compound; space group; case; theory; remark; result
W interstitial in a-HfAl₂O₅; -; charge +4, Fermi level at mid-gap, mean over cells' lowest sites; PBEsol on r2SCAN geometries; "not checked against measurements; a learned potential made the glass"; "solution energy referenced to bulk W 2.21 eV; solution energy referenced to the isolated W atom -6.94 eV"
non-crystalline GeO₂; -; one N2 molecule, at one cell's lowest site, centred 3.22 Å from the nearest atom of the undisturbed glass, closest contact N to O 3.02 Å, at rest; r2SCAN+rVV10; a learned potential made the glass; "guest harm. vib. freq. (highest, glass fixed) 2500 cm-1; 2nd highest harmonic frequency of the guest (host atoms fixed) 130 cm-1; 3rd largest harmonic wavenumber of the guest species with the host immobilized 110 cm-1; harmonic wavenumber ν̃ of the 4th highest guest mode in a rigid glass matrix 90 cm-1; harmonic wavenumber ν̃ of the 5th highest guest mode in a rigid glass matrix 70 cm-1; harmonic wavenumber ν̃ of the 6th highest guest mode in a rigid glass matrix 60 cm-1"
wurtzite GaN; P6₃mc, No. 186; nearest-neighbor Fe_Ga–V_N pair, net spin 5 μB at charge +1 and 4 μB at charge 0; DD-r2SCAN; -; "total mass-weighted distortion ΔQ (+1/0) 1.74 amu^½ Å; maximum atomic displacement between charge states +1 and 0 0.15 Å"
gaseous Rh(Me-amd)(C2H4)2; -; name: (N,N'-dimethylacetamidinato)bis(ethylene)rhodium; G0W0@ωB97X-D3(BJ)//ωB97X-D3(BJ); not checked against measurements; "ionisation energy of occupied level 7, counted from the highest, degenerate levels grouped 11.1 eV; ionisation energy of occupied level 8, counted from the highest, degenerate levels grouped 11.6 eV; ionisation energy of occupied level 9, counted from the highest, degenerate levels grouped 11.8 eV; ionisation energy of occupied level 10, counted from the highest, degenerate levels grouped 12.1 eV; ionisation energy of occupied level 11, counted from the highest, degenerate levels grouped 12.9 eV; ionisation energy of occupied level 12, counted from the highest, degenerate levels grouped 13.4 eV"
gaseous ScEt2(OH); -; name: diethyl(hydroxo)scandium; ωB97M-V without VV10//ωB97X-D3(BJ); not checked against measurements; α_iso (static, electronic) 13.7 Å^3
free-standing (001) slab of tetragonal (P42/nmc) HfO₂ with 6 cation layers; -; indexed on a 3.6 × 3.6 × 5.2 Å cell, at +3% biaxial strain, bare; r2SCAN+rVV10; "not checked against measurements; it may have no barrier to the lower form; only metastable"; "surface formation energy (mean of both faces, relative to the equally strained crystal) 1.52 J m⁻²; energy above the unstrained bulk P21/c phase 667.4 meV per cation; E_rel with respect to the lowest minimum located for this film 75 meV per cation; absolute difference in E_vac between the top and bottom surfaces 0.00 eV"
ZrC; Fm3̄m, No. 225; vacancy-assisted Rh migration, on Zr's site, paired with a vacancy of Zr; r2SCAN meta-GGA; "not checked against measurements; a lower path may be missing; activation energies built on it missed their lab check"; "migration barrier in all three dimensions 5.42 eV; highest saddle-point energy for solute jumps, relative to the most stable solute–vacancy pair 4.98 eV"
perovskite-type CaTiO₃/CaHfO₃ superlattice with (110) interfaces; -; 1 and 1 cation planes in turn, stress-free, space group P21/c; HSE06 on r2SCAN+rVV10 geometries; not checked against measurements; computed E_g 5.05 eV